With r2SCAN, we obtain for carbon interstitial close to the amorphous Al2O3/amorphous InGaZn4O7 interface (host: amorphous Al2O3, depth from interface 2: 2.0 Å, coordination at charge +2: 1 Al + 2 O, at charge 0: 2 Al + 1 O) (remark: one site in one model; one charge is only metastable; not converged with the cell's size; the same calculation in HSE06 missed its lab check) a transition level above valence band of amorphous InGaZn4O7 (+1/0) of 1.80 eV.

Calculations on an O vacancy next to 2 substitutional N on 2 neighboring O sites, near the interface of amorphous HfO2 on amorphous InGaZn4O7 (distance from interface 1 into the amorphous InGaZn4O7: 0.6 Å) with TASK (remark: one site in one model; the glass itself may hold the carrier; involves a charge at which two N have bonded as N2 or its anion; the defect moves or rebonds away from this site; includes a wider rearrangement of the stack; an unsure charge correction; the same calculation in HSE06 missed its lab check) yield a transition level above valence band of amorphous InGaZn4O7 (+6/+2) of 0.79 eV.